Calculated properties

According to DFT-PBEsol, Br1 Cs1 I3 O1 Ta1 (P1, triclinic) has a calculated band gap of 0.83 eV. At the M06-SX level, t-HfO2 shows a calculated band gap of 6.80 eV. When HfO2 (phase not stated) is measured, the band gap is 5.5 eV (bulk).